First-principles data

Crystal, Symmetry, System, Method, Result, measured
CsKOsO4, I-4, on the lattice of CsRbOsO4, DFT-PBEsol, VRH shear modulus G 4.45 GPa; Young's modulus (Voigt–Reuss–Hill average) 11.96 GPa; c11 24.40 GPa; c12 8.20 GPa; c13 8.24 GPa, -
KYS2, P63/mmc, -, CHGNet 0.3.0 (machine-learned potential), VRH shear modulus G 13.65 GPa; Young's modulus (Voigt–Reuss–Hill average) 36.23 GPa; c11 54.73 GPa; c12 27.14 GPa; c13 25.29 GPa; c33 49.77 GPa, -
Zn5S2SeTe2, Cm, -, Stillinger-Weber (force field), VRH shear modulus G 32.85 GPa; Young's modulus (Voigt–Reuss–Hill average) 87.49 GPa; Poisson's ratio from the Hill-averaged bulk and shear moduli 0.332; longitudinal sound speed in the polycrystalline material 5.092 km s⁻¹; transverse acoustic velocity v_T in polycrystalline form 2.555 km s⁻¹; Debye temperature from elastic constants 296.1 K, -
Re5Al, Cmmm, -, SevenNet-l3i5 (machine-learned potential), VRH shear modulus G 51.02 GPa; Young's modulus (Voigt–Reuss–Hill average) 144.8 GPa; Poisson's ratio from the Hill-averaged bulk and shear moduli 0.419; longitudinal sound speed in the polycrystalline material 4.551 km s⁻¹; transverse acoustic velocity v_T in polycrystalline form 1.700 km s⁻¹; Debye temperature from elastic constants 232.8 K, -
Mn2NiMg3, P4/mmm, -, MACE-MPA-0 (machine-learned potential), VRH shear modulus G 33.65 GPa; Young's modulus (Voigt–Reuss–Hill average) 84.58 GPa; c11 96.53 GPa; c12 32.41 GPa; c13 51.26 GPa; c33 63.19 GPa, -
Pd4In3Sn3, P2/c, -, PET-OMat-S (machine-learned potential), VRH shear modulus G 21.36 GPa; Young's modulus (Voigt–Reuss–Hill average) 58.80 GPa; Poisson's ratio from the Hill-averaged bulk and shear moduli 0.377; longitudinal sound speed in the polycrystalline material 3.500 km s⁻¹; transverse acoustic velocity v_T in polycrystalline form 1.558 km s⁻¹; Debye temperature from elastic constants 188.9 K, -
Cs2InBr5, P4/mmm, -, DFT (LDA), VRH shear modulus G 7.14 GPa; Young's modulus (Voigt–Reuss–Hill average) 18.62 GPa; c11 30.47 GPa; c12 3.45 GPa; c13 7.33 GPa, -
Ni2AuCuSn4, P-3m1, -, MACE-MPA-0 (machine-learned potential), VRH shear modulus G 34.70 GPa; Young's modulus (Voigt–Reuss–Hill average) 91.71 GPa; c11 124.2 GPa; c12 71.98 GPa; c13 54.00 GPa; c33 163.1 GPa, -
KNa2AgO2, I4/mmm, -, DFT-PBEsol, VRH shear modulus G 14.13 GPa; Young's modulus (Voigt–Reuss–Hill average) 38.07 GPa; c11 71.25 GPa; c12 22.94 GPa; c13 26.03 GPa, -
Nd2FeCoO6, P4/mmm, -, PET-OMat-S (machine-learned potential), VRH shear modulus G 95.39 GPa; Young's modulus (Voigt–Reuss–Hill average) 236.3 GPa; c11 294.0 GPa; c12 68.36 GPa; c13 82.80 GPa; c33 301.2 GPa, -
TiV3Mo8, P-4m2, -, PET-OMat-S (machine-learned potential), VRH shear modulus G 48.60 GPa; Young's modulus (Voigt–Reuss–Hill average) 134.6 GPa; c11 265.3 GPa; c12 146.9 GPa; c13 169.8 GPa; c33 242.3 GPa, -
Sr5S4Se, C2/m, -, MACE-MPA-0 (machine-learned potential), VRH shear modulus G 31.32 GPa; Young's modulus (Voigt–Reuss–Hill average) 76.58 GPa; Poisson's ratio from the Hill-averaged bulk and shear moduli 0.223; longitudinal sound speed in the polycrystalline material 4.833 km s⁻¹; transverse acoustic velocity v_T in polycrystalline form 2.887 km s⁻¹; Debye temperature from elastic constants 311.4 K, -
ZnAs2F12, P-1, -, PET-MAD-S 1.6+D3(BJ) (machine-learned potential), VRH shear modulus G 13.41 GPa; Young's modulus (Voigt–Reuss–Hill average) 33.86 GPa; Poisson's ratio from the Hill-averaged bulk and shear moduli 0.262, -
BaYSe2F, P4/mmm, -, PET-MAD-S 1.6+D3(BJ) (machine-learned potential), VRH shear modulus G 33.22 GPa; Young's modulus (Voigt–Reuss–Hill average) 83.89 GPa; c11 126.8 GPa; c12 29.60 GPa; c13 15.05 GPa; c33 157.6 GPa, -
Hf3Sc2In3, Immm, -, MACE-MPA-0 (machine-learned potential), VRH shear modulus G 45.01 GPa; Young's modulus (Voigt–Reuss–Hill average) 115.9 GPa; Poisson's ratio from the Hill-averaged bulk and shear moduli 0.288; longitudinal sound speed in the polycrystalline material 4.074 km s⁻¹; transverse acoustic velocity v_T in polycrystalline form 2.224 km s⁻¹; Debye temperature from elastic constants 263.1 K, -
CoPt, Amm2, -, PET-OMat-S (machine-learned potential), VRH shear modulus G 71.16 GPa; Young's modulus (Voigt–Reuss–Hill average) 190.3 GPa; Poisson's ratio from the Hill-averaged bulk and shear moduli 0.337; longitudinal sound speed in the polycrystalline material 4.312 km s⁻¹; transverse acoustic velocity v_T in polycrystalline form 2.136 km s⁻¹; Debye temperature from elastic constants 299.6 K, "CoPt (phase not stated): Young's modulus = 196.13 GPa (tempered after quenching, partly ordered)"